Al(MeCp)I2 adsorbed on Al/Sc-terminated Al3Sc(111) | rev-vdW-DF2 | length of the longest Al-I bond within the adsorbed species: 2.78 Å